{"formula": "MnTl2O4", "sg": "C2/m", "xc": "r2SCAN+rVV10", "theoretical density [g cm⁻³]": 7.68, "formation energy with respect to competing phases [meV atom⁻¹]": 87, "cohesive energy per atom [eV/atom]": 4.07, "N(E_F) [per eV per atom]": 0.30}
{"formula": "Ga2BeSe4", "sg": "I-4", "xc": "PBE", "theoretical density [g cm⁻³]": 4.79, "formation energy with respect to competing phases [meV atom⁻¹]": -4, "cohesive energy per atom [eV/atom]": 3.43}
{"formula": "Mn3PbN", "sg": "Pm-3m", "xc": "r2SCAN", "theoretical density [g cm⁻³]": 8.75, "formation energy with respect to competing phases [meV atom⁻¹]": 85, "cohesive energy per atom [eV/atom]": 3.68, "N(E_F) [per eV per atom]": 0.44}
{"formula": "Cr2KF6", "sg": "Fm-3m", "xc": "r2SCAN", "theoretical density [g cm⁻³]": 3.41, "formation energy with respect to competing phases [meV atom⁻¹]": 17, "cohesive energy per atom [eV/atom]": 4.46, "N(E_F) [per eV per atom]": 0.25}
{"formula": "IrLaC2", "sg": "Cc", "xc": "r2SCAN", "theoretical density [g cm⁻³]": 9.68, "cohesive energy per atom [eV/atom]": 6.99, "N(E_F) [per eV per atom]": 0.15}
{"formula": "AlLi3SiO5", "sg": "Pna21", "xc": "r2SCAN", "theoretical density [g cm⁻³]": 2.61, "formation energy with respect to competing phases [meV atom⁻¹]": 54, "cohesive energy per atom [eV/atom]": 5.50}
{"formula": "Tl3TaSe4", "sg": "P-43m", "xc": "r2SCAN", "theoretical density [g cm⁻³]": 3.75, "formation energy with respect to competing phases [meV atom⁻¹]": 89, "cohesive energy per atom [eV/atom]": 3.66}
{"formula": "Pt2CdZnGa2", "sg": "P4/nmm", "xc": "r2SCAN", "theoretical density [g cm⁻³]": 10.68, "formation energy with respect to competing phases [meV atom⁻¹]": 33, "cohesive energy per atom [eV/atom]": 3.78, "N(E_F) [per eV per atom]": 0.36}
{"formula": "ZrHgGeTe", "sg": "P4/nmm", "xc": "r2SCAN", "theoretical density [g cm⁻³]": 8.02, "formation energy with respect to competing phases [meV atom⁻¹]": 12, "cohesive energy per atom [eV/atom]": 3.73, "N(E_F) [per eV per atom]": 0.19}
{"formula": "CdBiO2I", "sg": "P4mm", "xc": "r2SCAN+D4", "theoretical density [g cm⁻³]": 6.98}
{"formula": "CoCaN", "sg": "P42/mmc", "xc": "PBE", "theoretical density [g cm⁻³]": 4.19, "formation energy with respect to competing phases [meV atom⁻¹]": -70, "cohesive energy per atom [eV/atom]": 4.67, "N(E_F) [per eV per atom]": 0.16}
{"formula": "N4H4Cl4", "sg": "P-1", "xc": "r2SCAN+rVV10", "theoretical density [g cm⁻³]": 1.92, "cohesive energy per atom [eV/atom]": 2.87}
{"formula": "Cr2Na3H9", "sg": "R3", "xc": "r2SCAN", "theoretical density [g cm⁻³]": 1.92, "cohesive energy per atom [eV/atom]": 2.36}
{"formula": "RuK2O4", "sg": "P-62m", "xc": "r2SCAN", "theoretical density [g cm⁻³]": 3.69, "formation energy with respect to competing phases [meV atom⁻¹]": 36, "cohesive energy per atom [eV/atom]": 4.24}
{"formula": "InScCs2Br6", "sg": "P-6m2", "xc": "r2SCAN+rVV10", "theoretical density [g cm⁻³]": 3.93, "formation energy with respect to competing phases [meV atom⁻¹]": 68, "cohesive energy per atom [eV/atom]": 3.48}
{"formula": "Fe2La2Si2N", "sg": "C2/m", "xc": "r2SCAN", "theoretical density [g cm⁻³]": 6.00, "formation energy with respect to competing phases [meV atom⁻¹]": 69, "cohesive energy per atom [eV/atom]": 5.23, "N(E_F) [per eV per atom]": 0.38}
{"formula": "CsFe3O4", "sg": "I41/amd", "xc": "r2SCAN+U", "theoretical density [g cm⁻³]": 3.49, "formation energy with respect to competing phases [meV atom⁻¹]": 94}
{"formula": "Re7B3", "sg": "P63mc", "observed": "density = 18.629 g/cm³ (X-ray)", "xc": "PBEsol", "theoretical density [g cm⁻³]": 18.78, "N(E_F) [per eV per atom]": 0.50}
{"formula": "WMnPb2O6", "sg": "Fm-3m", "xc": "r2SCAN+U", "theoretical density [g cm⁻³]": 9.36, "formation energy with respect to competing phases [meV atom⁻¹]": 39}
{"formula": "Fe2SrO5", "sg": "Pbam", "xc": "r2SCAN", "theoretical density [g cm⁻³]": 4.88, "formation energy with respect to competing phases [meV atom⁻¹]": 19, "cohesive energy per atom [eV/atom]": 5.12}
{"formula": "Fe3Ca5O8", "sg": "F222", "xc": "r2SCAN+U", "theoretical density [g cm⁻³]": 4.14, "formation energy with respect to competing phases [meV atom⁻¹]": 46}
{"formula": "NiMnNdGe2", "sg": "P4/nmm", "xc": "r2SCAN", "theoretical density [g cm⁻³]": 7.50, "formation energy with respect to competing phases [meV atom⁻¹]": -14, "N(E_F) [per eV per atom]": 0.38}
{"formula": "SnLi2", "sg": "P-3m1", "xc": "r2SCAN", "theoretical density [g cm⁻³]": 3.91, "formation energy with respect to competing phases [meV atom⁻¹]": 19, "cohesive energy per atom [eV/atom]": 2.53, "N(E_F) [per eV per atom]": 0.25}
{"formula": "BaPtC4N4", "sg": "C2/m", "case": "spin polarization neglected", "xc": "r2SCAN", "theoretical density [g cm⁻³]": 3.62, "cohesive energy per atom [eV/atom]": 5.98}